Calculated properties

| formula | space group | case | method | remark | result |
|---|---|---|---|---|---|
| HfCo4Ge6 | I-42m | (100) surface, 9.2 Å film | r2SCAN | - | avg. NN distance rNN 2.331 angstrom; extent of the slab's atomic coordinates along the surface normal 8.189 angstrom; closest atom–atom distance 2.233 angstrom |
| rhombohedral InAl2B2As5 | R3m, no. 160 | - | PET-OMAD-S+D3(BJ) (machine-learned potential) | - | minimum optical phonon frequency ω_min at the Γ point (imaginary modes negative) 35.32 1/cm |
| tetragonal ordered Sc0.375Ga0.375Al0.25N | P-4, no. 81 | neutral Al vacancy (V_Al) (site 1 of 2), relative to the pure elements, supercell of 32 atoms | SevenNet-0 (machine-learned potential) | doubtful: the cell, or its vacuum, may be too small for this result | formation enthalpy 8.48 eV |
| Cd6Zn4Se2Te5S3 | Pm | - | MACE-MPA-0 (machine-learned potential) | - | cell volume per atom 29.3 A^3/atom |
| monoclinic WTiSiGe3 | C2, no. 5 | - | PBEsol | - | Debye temperature derived from elastic moduli 442.6 K |
| orthorhombic Cu2SiS3(0 1 0) surface | Fdd2, no. 43 | 16.5 Å thick layer | PBEsol | - | conduction band minimum below the vacuum level 4.63 eV |
| MgZn2P2 | - | (11-20)-oriented film, ca. 8 Å thick, in the ordered crystal's own setting | HISS+SOC | - | calculated electronic band gap 1.92 eV |
| Ca2LaY | P4mm | (110) surface, 7.9 Å film | vdW-DF-cx | doubtful: it includes the strain energy of another functional's geometry | surface formation energy 0.92 J/m² |